Relaxed structures from a DFT study of these cases:
- La on Si's site with added H near the interface of nitrided SiO2 on the polar faces of 4H-SiC
- La on Si's site near the interface of nitrided SiO2 on the polar faces of 4H-SiC

They can include metastable forms and reference structures, such as a clean host or a free molecule. Learned potentials proposed many of the starting structures, and made any amorphous part.

A periodic cell (C83H3LaN13O62Si121, charge +3), relaxed in r2SCAN:
283
Lattice="11.0972 0 0 -0.4268 11.089 0 -0.4669 -0.38 26.8402" pbc="T T T"
C 7.99 0.715 0.538
C 2.024 2.07 0.718
C 6.335 6.528 0.741
C 3.282 7.285 0.662
C 0.219 7.951 0.658
C 10.13 2.952 0.792
N 5.007 1.393 0.919
C 1.216 5.063 0.861
N 8.382 8.801 0.884
N 5.408 9.584 0.862
N 2.454 10.269 0.942
N 10.547 10.985 0.9
N 7.095 3.624 0.964
N 4.193 4.293 0.972
N 9.249 5.838 1
Si 7.109 10.028 1.236
Si 9.73 1.153 1.297
Si 6.685 1.918 1.332
Si 3.756 2.598 1.35
Si 5.029 7.877 1.265
Si 1.998 8.578 1.314
Si 10.051 9.308 1.279
Si 4.144 10.779 1.348
Si 1.578 0.343 1.353
Si 0.763 3.339 1.42
Si 8.777 4.147 1.414
Si 5.841 4.787 1.424
Si 2.944 5.517 1.416
Si -0.157 6.254 1.447
Si 8.053 7.093 1.39
C 9.691 1.151 3.213
C 6.715 1.875 3.231
C 4.994 7.786 3.185
C 1.999 8.509 3.218
C 10.135 9.252 3.206
C 7.135 10.043 3.175
C 4.147 10.752 3.245
C 1.583 0.394 3.251
C 3.715 2.605 3.258
C 0.746 3.346 3.296
C 8.832 4.105 3.29
C 5.857 4.844 3.298
C 2.884 5.575 3.289
C -0.118 6.301 3.304
C 7.98 7.071 3.271
Si 6.704 8.316 3.842
Si 3.717 9.025 3.845
Si 8.84 10.508 3.831
Si 6.285 0.161 3.857
Si 3.288 0.886 3.883
Si 0.306 1.618 3.884
Si 8.408 2.373 3.875
Si 5.43 3.105 3.882
Si 2.455 3.842 3.902
Si 10.545 4.577 3.907
Si 7.559 5.343 3.909
Si 4.583 6.076 3.893
Si 1.591 6.796 3.887
Si 9.694 7.55 3.889
Si 0.727 9.763 3.864
C 8.845 10.505 5.747
C 6.292 0.16 5.764
C 3.295 0.888 5.793
C 0.309 1.624 5.798
C 8.413 2.377 5.776
C 5.436 3.112 5.779
C 2.447 3.849 5.796
C 10.544 4.592 5.795
C 7.561 5.343 5.799
C 4.578 6.078 5.794
C 1.586 6.798 5.785
C 9.693 7.552 5.782
C 6.7 8.301 5.76
C 3.719 9.02 5.758
C 0.737 9.762 5.783
Si 1.596 0.395 6.423
Si 9.688 1.142 6.383
Si 6.711 1.883 6.397
Si 3.736 2.619 6.388
Si 0.73 3.364 6.39
Si 8.835 4.104 6.402
Si 5.857 4.841 6.404
Si 2.871 5.573 6.407
Si -0.126 6.32 6.401
Si 7.983 7.067 6.398
Si 5.001 7.8 6.395
Si 2.013 8.518 6.38
Si 10.12 9.271 6.385
Si 7.139 10.018 6.383
Si 4.163 10.746 6.372
C 9.679 1.158 8.27
C 6.704 1.892 8.305
C 3.747 2.629 8.276
C 0.709 3.39 8.277
C 8.832 4.115 8.295
C 5.857 4.843 8.305
C 2.866 5.566 8.309
C -0.133 6.332 8.3
C 7.984 7.069 8.303
C 5 7.796 8.299
C 2.01 8.496 8.275
C 10.122 9.274 8.275
C 7.145 10.018 8.288
C 4.188 10.747 8.271
C 1.609 0.399 8.401
Si 10.919 -0.093 8.912
Si 7.977 0.657 8.917
Si 5 1.386 8.913
Si 2.035 2.215 8.874
Si 10.102 2.881 8.895
Si 7.138 3.618 8.933
Si 4.159 4.347 8.925
Si 1.145 5.115 8.925
Si 9.264 5.834 8.928
Si 6.28 6.566 8.923
Si 3.302 7.282 8.927
Si 0.294 8.051 8.922
Si 8.422 8.792 8.919
Si 5.452 9.507 8.922
Si 2.52 10.178 8.873
C 10.723 -0.109 10.74
C 2.066 2.545 10.695
C 2.785 9.89 10.709
C 7.92 0.674 10.824
C 4.953 1.37 10.84
C 10.091 2.894 10.795
C 4.189 4.37 10.843
C 1.12 5.189 10.842
C 9.261 5.844 10.849
C 6.283 6.562 10.827
C 3.319 7.225 10.836
C 0.291 8.081 10.849
C 8.412 8.781 10.827
C 5.494 9.47 10.84
C 7.145 3.625 10.853
Si 9.628 1.173 11.394
Si 0.659 3.482 11.382
Si 7.973 7.075 11.43
La 1.808 0.397 11.461
Si 6.68 1.909 11.456
Si 3.759 2.689 11.479
Si 8.863 4.125 11.483
Si 5.884 4.858 11.469
Si 2.864 5.552 11.453
Si -0.164 6.367 11.504
Si 5.002 7.753 11.482
Si 2.029 8.401 11.481
Si 10.091 9.314 11.467
Si 7.158 10.024 11.456
Si 4.267 10.694 11.487
C 0.859 3.11 13.166
C 9.671 1.157 13.308
C 6.717 1.915 13.332
C 7.963 7.102 13.295
C 3.749 2.592 13.427
C 5.874 4.852 13.376
C 2.841 5.556 13.357
C 4.957 7.744 13.411
C 1.969 8.504 13.376
C 10.117 9.369 13.398
C 7.101 10.031 13.351
C 4.122 10.735 13.397
C 8.895 4.137 13.463
C -0.172 6.38 13.454
Si 0.3 1.514 13.775
Si 2.419 3.82 13.815
Si 7.571 5.394 13.917
Si 6.277 0.194 13.988
Si 8.425 2.404 13.975
Si 5.482 3.147 14.035
Si 9.611 7.683 13.958
Si 6.668 8.298 13.98
Si 3.68 8.988 13.958
Si 8.78 10.55 13.966
C 1.583 0.364 14.07
Si 4.554 5.994 14.056
Si 1.564 6.748 14.059
Si 3.351 0.894 14.21
Si 0.704 9.687 14.23
Si 10.443 4.827 14.335
C 0.729 3.688 14.671
H 0.63 2.955 15.489
O 7.757 5.544 15.542
H 6.66 8.295 15.46
O 8.486 2.201 15.604
O 3.463 8.904 15.578
O 8.623 10.749 15.6
N 6.388 0.44 15.72
O 4.515 5.665 15.682
N 9.366 7.844 15.668
O 3.768 1.011 15.779
N 5.469 3.144 15.779
N 1.65 6.687 15.827
N 0.716 9.243 15.919
Si 8.006 0.759 16.245
O 10.287 5.394 16.187
Si 2.15 8.315 16.331
Si 5.201 1.517 16.384
Si 8.845 6.385 16.38
Si 5.001 4.511 16.76
Si 10.42 8.687 16.767
Si 0.589 6.118 17.072
O 6.084 5.197 17.746
O -0.157 7.423 17.658
O 7.985 0.859 17.814
O 3.889 3.895 17.806
O 8.293 6.614 17.83
O 2.585 8.185 17.841
O 9.775 9.581 17.923
O 5.083 1.591 17.989
O 1.011 5.465 18.505
Si 6.877 6.321 18.59
O 6.035 7.697 18.675
O 0.298 0.582 18.834
Si 4.027 2.577 18.779
O 2.594 1.845 18.888
Si 7.629 0.363 19.317
O 2.049 10.276 19.277
O 6.02 10.332 19.317
Si 10.02 10.425 19.286
Si 2.469 8.721 19.357
Si 1.769 0.632 19.532
Si 5.552 8.824 19.749
O 9.006 -0.277 19.825
O 7.39 5.777 20.001
Si 0.628 6.24 19.983
O 1.393 7.692 20.015
O 3.955 8.689 19.973
O 10.099 6.134 20.098
O 7.396 1.707 20.165
O 4.574 2.856 20.253
O -0.359 9.759 20.606
Si 8.776 5.469 20.794
O 8.907 3.849 20.882
O 1.519 0.773 21.136
O 6.245 8.443 21.144
Si 7.896 2.677 21.378
O 1.169 5.554 21.355
Si 5.103 2.614 21.765
Si 0.247 10.651 21.85
O 6.529 3.367 21.924
O 5.397 1.06 22.143
O 8.584 6.111 22.249
O 7.635 10.391 22.188
O 8.629 1.813 22.531
Si 6.616 9.191 22.517
O 10.562 0.093 22.755
O 3.97 3.114 22.779
O 1.271 9.875 22.831
Si 8.999 0.313 23.018
Si 1.284 5.747 22.965
O 5.309 9.801 23.235
O 2.339 6.897 23.404
Si 5.276 0.225 23.529
Si 7.727 6.59 23.514
O 7.317 8.135 23.471
O 1.817 4.359 23.567
O 6.404 5.67 23.678
O -0.1 6.127 23.704
O 3.726 0.201 23.911
Si 3.173 3.655 24.06
Si 2.039 10.338 24.189
O 8.663 0.007 24.591
O 4.576 7.298 24.674
O 6.16 0.858 24.754
O 4.189 4.671 24.806
Si 5.29 5.846 24.821
O 8.642 6.534 24.829
Si 2.98 7.499 24.754
O 2.552 9.023 24.955
O 2.648 2.524 25.089
Si 10.138 6.049 25.071
O 1.503 0.114 25.15
O -0.056 2.149 25.204
O 8.27 2.377 25.344
Si 7.615 0.869 25.494
O 10.004 4.473 25.46
Si 1.418 1.644 25.678
Si 9.738 2.915 25.805
O 2.529 6.674 26.109
O -0.266 7.158 26.101
O 6.128 5.883 26.204
H 0.796 4.678 26.61

A periodic cell (C83H3LaN13O62Si121, charge +2, net moment 1 μB), relaxed in r2SCAN:
283
Lattice="11.0972 0 0 -0.4268 11.089 0 -0.4669 -0.38 26.8402" pbc="T T T"
C 7.989 0.712 0.538
C 2.024 2.067 0.718
C 6.34 6.528 0.745
C 3.287 7.293 0.676
C 0.211 7.957 0.668
C 10.13 2.95 0.792
N 5.006 1.391 0.915
C 1.217 5.065 0.86
N 8.377 8.798 0.878
N 5.407 9.579 0.859
N 2.451 10.263 0.938
N 10.545 10.983 0.895
N 7.096 3.622 0.962
N 4.194 4.294 0.969
N 9.251 5.835 0.996
Si 7.106 10.02 1.238
Si 9.732 1.148 1.3
Si 6.683 1.916 1.333
Si 5.027 7.864 1.262
Si 1.995 8.561 1.31
Si 10.049 9.299 1.278
Si 4.141 10.771 1.347
Si 1.577 0.335 1.354
Si 3.757 2.599 1.351
Si 0.763 3.341 1.421
Si 8.777 4.148 1.416
Si 5.843 4.79 1.423
Si 2.946 5.524 1.414
Si -0.157 6.26 1.448
Si 8.05 7.088 1.387
C 1.579 0.392 3.248
C 9.687 1.15 3.212
C 6.713 1.873 3.23
C 4.995 7.785 3.187
C 1.994 8.508 3.219
C 10.129 9.252 3.203
C 7.133 10.042 3.174
C 4.145 10.749 3.241
C 3.714 2.604 3.255
C 0.745 3.346 3.294
C 8.832 4.104 3.289
C 5.857 4.843 3.296
C 2.884 5.574 3.287
C -0.119 6.3 3.304
C 7.982 7.07 3.268
Si 6.702 8.312 3.839
Si 3.714 9.018 3.838
Si 8.841 10.503 3.829
Si 6.284 0.157 3.853
Si 3.287 0.883 3.878
Si 0.304 1.617 3.881
Si 8.408 2.371 3.873
Si 5.428 3.104 3.881
Si 2.454 3.842 3.901
Si 10.545 4.577 3.907
Si 7.559 5.343 3.907
Si 4.582 6.076 3.891
Si 1.591 6.795 3.886
Si 9.693 7.55 3.886
Si 0.725 9.755 3.859
C 8.842 10.503 5.747
C 6.29 0.16 5.761
C 3.293 0.888 5.785
C 0.306 1.624 5.79
C 8.411 2.376 5.774
C 5.434 3.112 5.778
C 2.446 3.847 5.795
C 10.544 4.589 5.795
C 7.559 5.341 5.799
C 4.576 6.077 5.793
C 1.585 6.796 5.783
C 9.691 7.549 5.78
C 6.699 8.301 5.759
C 3.716 9.019 5.754
C 0.732 9.759 5.772
Si 1.59 0.391 6.409
Si 9.686 1.141 6.378
Si 6.708 1.883 6.394
Si 3.732 2.617 6.39
Si 0.728 3.361 6.394
Si 8.835 4.103 6.398
Si 5.854 4.84 6.402
Si 2.869 5.572 6.404
Si -0.127 6.318 6.397
Si 7.981 7.068 6.395
Si 4.998 7.801 6.39
Si 2.009 8.518 6.372
Si 10.118 9.271 6.379
Si 7.137 10.018 6.379
Si 4.161 10.748 6.364
C 9.68 1.154 8.266
C 6.703 1.891 8.303
C 3.74 2.624 8.276
C 0.716 3.376 8.279
C 8.831 4.113 8.293
C 5.853 4.843 8.306
C 2.865 5.568 8.311
C -0.132 6.328 8.3
C 7.981 7.068 8.303
C 4.997 7.799 8.298
C 2.008 8.504 8.269
C 10.118 9.272 8.271
C 7.14 10.019 8.29
C 4.179 10.75 8.264
C 1.599 0.396 8.358
Si 2.492 10.208 8.838
Si 10.93 -0.092 8.902
Si 7.979 0.658 8.912
Si 4.995 1.389 8.909
Si 2.03 2.184 8.897
Si 10.106 2.877 8.888
Si 7.137 3.619 8.928
Si 4.153 4.342 8.928
Si 1.144 5.104 8.92
Si 9.262 5.833 8.921
Si 6.275 6.568 8.92
Si 3.294 7.29 8.914
Si 0.292 8.052 8.912
Si 8.418 8.793 8.916
Si 5.441 9.514 8.914
C 10.731 -0.124 10.722
C 2.071 2.431 10.703
C 2.768 9.928 10.682
C 7.926 0.676 10.825
C 4.967 1.388 10.841
C 10.097 2.89 10.789
C 1.12 5.172 10.843
C 9.257 5.844 10.845
C 6.274 6.569 10.828
C 3.304 7.259 10.834
C 0.278 8.08 10.848
C 8.395 8.775 10.829
C 5.466 9.487 10.844
C 7.147 3.632 10.851
C 4.189 4.375 10.851
Si 0.697 3.438 11.344
Si 9.641 1.166 11.377
Si 6.686 1.915 11.449
Si 3.73 2.681 11.446
Si 2.86 5.561 11.442
Si 7.963 7.076 11.423
Si 10.069 9.309 11.443
Si 7.145 10.025 11.449
Si 8.868 4.122 11.468
Si 5.874 4.864 11.459
Si -0.162 6.355 11.491
Si 4.996 7.765 11.479
Si 1.998 8.415 11.484
Si 4.258 10.736 11.489
La 1.719 0.347 11.653
C 0.883 3.084 13.148
C 9.686 1.16 13.309
C 6.72 1.918 13.331
C 7.961 7.105 13.293
C 3.753 2.591 13.434
C 5.872 4.856 13.372
C 2.837 5.563 13.354
C 4.952 7.75 13.411
C 1.958 8.524 13.385
C 10.121 9.376 13.399
C 7.097 10.036 13.35
C 4.109 10.747 13.411
C 8.892 4.137 13.452
C -0.175 6.38 13.451
Si 2.424 3.818 13.792
Si 0.291 1.545 13.866
Si 7.569 5.395 13.908
Si 6.276 0.201 13.986
Si 8.428 2.403 13.965
Si 5.482 3.15 14.027
Si 4.551 5.997 14.049
Si 9.611 7.685 13.953
Si 6.666 8.302 13.976
Si 3.676 8.995 13.961
Si 8.781 10.553 13.96
Si 1.559 6.75 14.056
C 1.568 0.386 14.2
Si 3.349 0.91 14.253
Si 10.438 4.82 14.312
Si 0.694 9.697 14.274
C 0.717 3.679 14.652
H 0.66 2.969 15.498
O 7.757 5.535 15.537
H 6.66 8.297 15.457
O 8.499 2.202 15.598
O 3.456 8.899 15.584
O 8.63 10.746 15.6
N 6.401 0.445 15.722
O 4.511 5.668 15.679
N 9.369 7.834 15.668
O 3.791 1.024 15.815
N 5.488 3.153 15.778
N 1.645 6.675 15.829
N 0.713 9.223 15.95
Si 8.019 0.761 16.239
O 10.287 5.382 16.194
Si 2.151 8.297 16.339
Si 5.229 1.532 16.392
Si 8.847 6.371 16.373
Si 5.002 4.514 16.751
Si 10.413 8.668 16.779
Si 0.583 6.105 17.073
O 6.075 5.203 17.747
O -0.162 7.406 17.672
O 8 0.865 17.81
O 3.89 3.893 17.799
O 8.293 6.607 17.823
O 2.599 8.157 17.846
O 9.764 9.565 17.934
O 5.119 1.609 18
O 1.012 5.454 18.508
Si 6.878 6.322 18.584
O 6.042 7.702 18.67
O 0.307 0.571 18.82
Si 4.037 2.578 18.775
O 2.612 1.827 18.874
Si 7.635 0.371 19.311
O 2.051 10.261 19.265
O 6.03 10.335 19.31
Si 10.023 10.422 19.285
Si 2.476 8.708 19.356
Si 1.779 0.62 19.518
Si 5.561 8.828 19.747
O 9.014 -0.262 19.826
O 7.389 5.776 19.995
Si 0.628 6.232 19.985
O 1.399 7.684 20.017
O 3.964 8.692 19.972
O 10.098 6.132 20.096
O 7.394 1.713 20.16
O 4.568 2.865 20.254
O -0.357 9.759 20.605
Si 8.773 5.471 20.793
O 8.904 3.851 20.883
O 1.526 0.769 21.12
O 6.256 8.446 21.139
Si 7.891 2.679 21.378
O 1.163 5.549 21.358
Si 5.097 2.617 21.767
Si 0.251 10.655 21.847
O 6.525 3.37 21.921
O 5.399 1.063 22.138
O 8.575 6.119 22.241
O 7.645 10.388 22.184
O 8.624 1.812 22.527
Si 6.623 9.191 22.516
O 10.565 0.105 22.745
O 3.96 3.111 22.775
O 1.273 9.88 22.826
Si 9.001 0.315 23.019
Si 1.274 5.746 22.972
O 5.313 9.804 23.222
O 2.327 6.898 23.404
Si 5.279 0.227 23.526
Si 7.721 6.585 23.515
O 7.317 8.133 23.47
O 1.811 4.355 23.565
O 6.397 5.668 23.669
O -0.115 6.12 23.7
O 3.728 0.202 23.902
Si 3.168 3.655 24.062
Si 2.043 10.337 24.188
O 8.664 0.003 24.587
O 4.575 7.297 24.646
O 6.166 0.856 24.748
O 4.189 4.668 24.796
Si 5.287 5.848 24.82
O 8.634 6.521 24.825
Si 2.977 7.491 24.76
O 2.561 9.023 24.944
O 1.504 0.114 25.142
O 2.645 2.519 25.084
Si 10.133 6.048 25.08
O -0.057 2.143 25.203
O 8.273 2.37 25.34
Si 7.617 0.863 25.501
O 10.002 4.466 25.452
Si 1.416 1.641 25.684
Si 9.739 2.911 25.81
O 2.533 6.671 26.102
O -0.276 7.147 26.099
O 6.125 5.88 26.196
H 0.796 4.684 26.61

A periodic cell (C83H3LaN13O62Si121, charge +3, net moment 2 μB), relaxed in r2SCAN:
283
Lattice="11.0972 0 0 -0.4268 11.089 0 -0.4669 -0.38 26.8402" pbc="T T T"
C 7.989 0.716 0.533
C 3.277 7.276 0.648
C 0.223 7.944 0.647
C 2.022 2.07 0.715
C 6.328 6.527 0.736
C 10.127 2.953 0.788
N 5.006 1.394 0.914
C 1.213 5.06 0.855
N 8.383 8.801 0.879
N 5.406 9.586 0.857
N 2.454 10.271 0.936
N 10.546 10.986 0.895
N 7.092 3.626 0.959
N 4.19 4.292 0.967
N 9.245 5.84 0.995
Si 7.109 10.03 1.233
Si 9.726 1.154 1.295
Si 6.683 1.919 1.33
Si 3.754 2.598 1.349
Si 5.03 7.885 1.269
Si 1.998 8.588 1.315
Si 10.05 9.312 1.277
Si 4.144 10.783 1.347
Si 1.576 0.345 1.352
Si 0.759 3.338 1.419
Si 8.774 4.148 1.413
Si 5.836 4.785 1.424
Si 2.94 5.509 1.415
Si -0.159 6.25 1.446
Si 8.053 7.095 1.39
C 1.581 0.394 3.245
C 9.689 1.15 3.207
C 6.713 1.875 3.227
C 4.99 7.786 3.18
C 1.999 8.507 3.209
C 10.133 9.249 3.199
C 7.133 10.044 3.169
C 4.146 10.752 3.24
C 3.713 2.605 3.253
C 0.744 3.347 3.291
C 8.83 4.105 3.286
C 5.855 4.845 3.294
C 2.882 5.574 3.284
C -0.12 6.3 3.299
C 7.977 7.071 3.267
Si 6.703 8.318 3.842
Si 3.716 9.028 3.845
Si 8.839 10.508 3.828
Si 6.284 0.163 3.855
Si 3.287 0.887 3.88
Si 0.303 1.62 3.88
Si 8.406 2.373 3.873
Si 5.427 3.105 3.882
Si 2.452 3.841 3.903
Si 10.543 4.576 3.907
Si 7.556 5.342 3.908
Si 4.58 6.075 3.892
Si 1.59 6.793 3.886
Si 9.693 7.549 3.887
Si 0.725 9.763 3.86
C 8.842 10.503 5.742
C 6.29 0.161 5.76
C 3.293 0.89 5.784
C 0.306 1.624 5.786
C 8.412 2.377 5.772
C 5.434 3.113 5.776
C 2.446 3.849 5.793
C 10.544 4.59 5.792
C 7.558 5.342 5.797
C 4.576 6.079 5.791
C 1.585 6.798 5.78
C 9.69 7.549 5.777
C 6.697 8.302 5.757
C 3.716 9.021 5.753
C 0.733 9.758 5.769
Si 1.591 0.394 6.408
Si 9.687 1.142 6.379
Si 6.71 1.884 6.396
Si 3.734 2.619 6.39
Si 0.729 3.361 6.393
Si 8.834 4.104 6.4
Si 5.854 4.84 6.404
Si 2.869 5.573 6.406
Si -0.127 6.317 6.399
Si 7.98 7.066 6.397
Si 4.998 7.801 6.393
Si 2.01 8.518 6.376
Si 10.117 9.27 6.38
Si 7.136 10.019 6.381
Si 4.161 10.75 6.369
C 9.68 1.155 8.264
C 6.704 1.892 8.302
C 3.743 2.627 8.273
C 0.715 3.378 8.277
C 8.832 4.114 8.292
C 5.853 4.844 8.305
C 2.864 5.57 8.309
C -0.132 6.33 8.298
C 7.98 7.069 8.302
C 4.996 7.8 8.297
C 2.007 8.507 8.27
C 10.118 9.272 8.269
C 7.139 10.02 8.288
C 4.178 10.751 8.265
C 1.598 0.397 8.353
Si 2.491 10.211 8.844
Si 10.93 -0.092 8.9
Si 7.979 0.659 8.914
Si 4.997 1.39 8.911
Si 2.032 2.186 8.887
Si 10.105 2.877 8.889
Si 7.137 3.62 8.931
Si 4.153 4.344 8.928
Si 1.145 5.105 8.92
Si 9.262 5.833 8.924
Si 6.274 6.569 8.922
Si 3.293 7.292 8.918
Si 0.292 8.052 8.915
Si 8.417 8.793 8.917
Si 5.44 9.515 8.918
C 10.738 -0.123 10.722
C 2.076 2.44 10.694
C 2.759 9.938 10.686
C 7.93 0.675 10.825
C 4.971 1.388 10.841
C 10.095 2.89 10.789
C 4.185 4.377 10.849
C 1.122 5.169 10.841
C 9.257 5.844 10.845
C 6.273 6.571 10.828
C 3.303 7.263 10.834
C 0.278 8.077 10.848
C 8.395 8.779 10.828
C 5.464 9.489 10.844
C 7.147 3.632 10.851
Si 9.643 1.168 11.384
Si 0.689 3.438 11.35
Si 2.859 5.564 11.446
Si 7.964 7.077 11.426
Si 10.072 9.307 11.45
Si 6.69 1.916 11.454
Si 3.741 2.68 11.455
Si 8.867 4.123 11.474
Si 5.875 4.863 11.463
Si -0.164 6.352 11.498
Si 4.996 7.766 11.484
Si 1.996 8.418 11.489
Si 7.145 10.027 11.453
Si 4.257 10.737 11.495
La 1.72 0.36 11.675
C 0.893 3.076 13.143
C 9.689 1.162 13.312
C 6.722 1.918 13.333
C 7.961 7.107 13.293
C 3.756 2.59 13.436
C 5.871 4.857 13.372
C 2.836 5.564 13.355
C 4.952 7.751 13.412
C 1.958 8.526 13.386
C 10.122 9.377 13.401
C 7.097 10.037 13.352
C 4.109 10.748 13.414
C 8.892 4.139 13.454
C -0.175 6.378 13.453
Si 2.426 3.818 13.792
Si 0.289 1.549 13.884
Si 7.568 5.396 13.91
Si 6.277 0.202 13.993
Si 8.428 2.405 13.97
Si 5.485 3.151 14.033
Si 9.611 7.686 13.957
Si 6.666 8.303 13.98
Si 3.676 8.996 13.964
Si 8.782 10.554 13.964
Si 4.552 5.998 14.053
Si 1.558 6.752 14.059
C 1.568 0.387 14.209
Si 3.351 0.909 14.264
Si 10.432 4.824 14.33
Si 0.694 9.697 14.282
C 0.711 3.667 14.64
H 0.67 2.963 15.493
O 7.754 5.536 15.537
H 6.659 8.298 15.46
O 8.503 2.202 15.601
O 3.454 8.9 15.585
O 8.633 10.747 15.602
N 6.404 0.447 15.725
O 4.512 5.668 15.681
N 9.366 7.834 15.67
O 3.794 1.026 15.822
N 5.49 3.155 15.781
N 1.647 6.674 15.829
N 0.712 9.219 15.954
Si 8.022 0.762 16.245
O 10.287 5.378 16.179
Si 2.152 8.296 16.344
Si 5.233 1.534 16.399
Si 8.844 6.371 16.375
Si 5.003 4.516 16.757
Si 10.411 8.665 16.785
Si 0.588 6.102 17.073
O -0.167 7.397 17.67
O 8.004 0.863 17.815
O 3.89 3.893 17.801
O 6.078 5.204 17.751
O 8.3 6.596 17.828
O 2.598 8.155 17.849
O 9.761 9.56 17.938
O 5.124 1.613 18.006
O 1.015 5.449 18.506
Si 6.883 6.32 18.59
O 6.053 7.704 18.672
O 0.314 0.563 18.82
Si 4.04 2.581 18.78
O 2.618 1.827 18.884
Si 7.641 0.372 19.318
O 2.06 10.259 19.274
O 6.035 10.336 19.319
Si 10.026 10.42 19.287
Si 2.483 8.706 19.36
Si 1.784 0.617 19.522
Si 5.567 8.826 19.748
O 9.021 -0.259 19.834
O 7.393 5.778 20.003
Si 0.633 6.231 19.982
O 1.404 7.68 20.02
O 3.97 8.685 19.974
O 10.105 6.133 20.102
O 7.4 1.714 20.167
O 4.573 2.874 20.258
O -0.354 9.752 20.606
Si 8.779 5.474 20.797
O 8.911 3.855 20.893
O 1.525 0.766 21.125
O 6.258 8.443 21.144
Si 7.901 2.68 21.382
O 1.173 5.541 21.354
Si 5.105 2.618 21.766
Si 0.252 10.648 21.845
O 6.533 3.366 21.932
O 5.394 1.061 22.136
O 8.586 6.125 22.248
O 7.638 10.394 22.19
O 8.637 1.815 22.532
Si 6.619 9.194 22.516
O 10.569 0.09 22.753
O 3.975 3.114 22.785
O 1.277 9.874 22.828
Si 9.007 0.314 23.018
Si 1.287 5.742 22.961
O 5.307 9.801 23.227
O 2.338 6.897 23.398
Si 5.277 0.227 23.523
Si 7.731 6.598 23.515
O 7.313 8.141 23.48
O 1.82 4.359 23.572
O 6.41 5.673 23.679
O -0.097 6.126 23.7
O 3.728 0.201 23.913
Si 3.177 3.654 24.064
Si 2.039 10.341 24.187
O 8.67 0.009 24.591
O 6.164 0.858 24.746
O 4.575 7.298 24.67
Si 2.98 7.504 24.743
O 4.191 4.674 24.809
Si 5.293 5.848 24.818
O 8.648 6.542 24.829
O 2.549 9.023 24.954
O 1.501 0.116 25.146
O 2.65 2.523 25.091
Si 10.141 6.046 25.065
O -0.056 2.151 25.2
O 8.269 2.379 25.34
Si 7.616 0.869 25.49
O 10.003 4.474 25.455
Si 1.417 1.645 25.677
Si 9.737 2.914 25.803
O 2.534 6.674 26.106
O -0.257 7.162 26.095
O 6.127 5.893 26.203
H 0.794 4.674 26.605
